First-principles data

Compound  Space group  System  Functional  Lowest ω_opt(Γ) (< 0 if imaginary) [cm^-1]
ordered Ge0.75Si0.25  P-3m1, No. 164  -  Tersoff (force field)  78.24
TaP  I4_1md, No. 109  uniaxial [100] strain of -2.4%, laterally clamped  PET-OMAD-S (machine-learned potential)  137.4
gamma-InSe  R3m, No. 160  [0001] axis strained uniaxially by +3%  PET-OMat-S+D3(BJ) (machine-learned potential)  34.64
cuprite Cu2O  -  -  PET-MAD-S 1.6 (machine-learned potential)  65.19